Calculated properties

## HfTa3Os8Al4 (Pm-3m), no spin
DFT-r2SCAN results
density: 16.30 g/cm³
cohesive energy: 7.49 eV/atom
states at Fermi level: 0.32 per eV per atom

## RhThSb (F-43m, no. 216)
DFT-r2SCAN results
density: 10.06 g/cm³
energy above competing phases: -119 meV/atom
cohesive energy: 5.80 eV/atom